Ti<sub>8</sub>C<sub>3</sub>N (#21) | GGA-PBEsol | average nearest-neighbor distance around C (CN = 6) 2.092 angstrom
Ta<sub>2</sub>W<sub>2</sub>CN<sub>3</sub> (#42) | GGA-PBEsol | average nearest-neighbor distance around C (CN = 6) 2.199 angstrom
Zr<sub>3</sub>C<sub>2</sub>N (#71) | GGA-PBE | average nearest-neighbor distance around C (CN = 6) 2.335 angstrom